DFT results

According to rev-vdW-DF2 on r2SCAN+rVV10 geometries, one He atom in glassy SiO2 of low density (diffusion bottleneck in a single cell, its center 2.83 Å from the closest atom of the guest-free glass, closest contact d(He–O) = 2.85 Å) (remark: not checked against measurements; the glass is a bond-switching model; what the saddle joins is unconfirmed) has a barrier to permeation (highest point of the easiest path through the glass, relative to the free gas) of -0.03 eV and a barrier to diffusion (highest point of the easiest path through the glass, relative to the lowest site) of 0.02 eV.
According to r2SCAN+rVV10, one Xe atom in hydrogenated amorphous silicon carbonitride (a-SiCN:H, 39 at.% H, Si36N22C28H54 cell) (diffusion bottleneck in a single cell, its center 0.98 Å from the closest atom of the guest-free glass, closest contact d(Xe–H) = 2.59 Å) (remark: not checked against measurements; the glass is a bond-switching model) has a barrier to permeation (highest point of the easiest path through the glass, relative to the free gas) of 1.43 eV, a barrier to diffusion (highest point of the easiest path through the glass, relative to the lowest site) of 1.50 eV and a zero-point correction to the barrier to permeation of 0.01 eV.
At the r2SCAN on r2SCAN+rVV10 geometries level, one HCl molecule in amorphous Si4O5N2 (at one cell's bottleneck, in a ring of 7 Si, 3 N and 4 O atoms, centred 2.23 Å from the nearest atom of the undisturbed glass, closest contact H to O 1.62 Å) (remark: not checked against measurements; a learned potential made the glass; for the intact gas, which may also react with the glass; the top is approximate, as no saddle converged) shows a barrier to permeation (highest point of the easiest path through the glass, relative to the free gas) of 1.63 eV and a barrier to diffusion (highest point of the easiest path through the glass, relative to the lowest site) of 1.54 eV.
According to rev-vdW-DF2 on r2SCAN+rVV10 geometries, one H2 molecule in amorphous Al2SiO5 (remark: not checked against measurements; a learned potential made the glass) has a barrier to permeation (highest point of the easiest path through the glass, relative to the free gas, median over 5 cells) of 1.26 eV.
According to rev-vdW-DF2 on r2SCAN+rVV10 geometries, one HF molecule in amorphous SiBCN with 8 at.% H (Si28B24N54C8H10 model) (at the diffusion bottleneck of one supercell, ring containing 5 Si, 4 B, 1 C and 8 N, centred 1.73 Å from the nearest atom of the undistorted network, closest approach F···H 1.79 Å) (remark: not checked against measurements; the glass is a bond-switching model; for the intact gas, which may also react with the glass) has a barrier to permeation (highest point of the easiest path through the glass, relative to the free gas) of -0.07 eV and a barrier to diffusion (highest point of the easiest path through the glass, relative to the lowest site) of 0.77 eV.
At the r2SCAN on r2SCAN+rVV10 geometries level, one CO molecule in borophosphosilicate glass with three B and two P to 14 Si (modelled as Si28B6P4O75) (at one cell's bottleneck, in a ring of 7 Si, 2 B and 9 O atoms, centred 2.34 Å from the nearest atom of the undisturbed glass, closest contact C to O 2.61 Å) (remark: not checked against measurements; the glass is a bond-switching model) shows a barrier to permeation (highest point of the easiest path through the glass, relative to the free gas) of 0.68 eV and a barrier to diffusion (highest point of the easiest path through the glass, relative to the lowest site) of 0.75 eV.
At the r2SCAN on r2SCAN+rVV10 geometries level, one CO molecule in hydrogenated amorphous silicon, with 10% H (modelled as H12Si108) (remark: not checked against measurements; a learned potential made the glass; for the intact gas, which may also react with the glass; may be too low, as a cell with no path isn't counted; in some cells the gas is partly an ion, which semilocal DFT favours) shows a barrier to permeation (highest point of the easiest path through the glass, relative to the free gas, median over 2 cells) of 2.11 eV and a barrier to diffusion (highest point of the easiest path through the glass, relative to the lowest site, median over 2 cells) of 1.71 eV.
According to PBE0-D3(BJ) on r2SCAN+rVV10 geometries, one NH3 molecule in amorphous SiC:H with a hydrogen content of 42 at.% (simulation cell Si40C44H60) (one supercell's bottleneck, ring window of 9 Si + 9 C atoms, centered 1.63 Å from the nearest atom of the guest-free host, minimum contact distance d(H–H) = 1.81 Å) (remark: not checked against measurements; the glass is a bond-switching model) has a barrier to permeation (highest point of the easiest path through the glass, relative to the free gas) of 1.12 eV and a barrier to diffusion (highest point of the easiest path through the glass, relative to the lowest site) of 1.60 eV.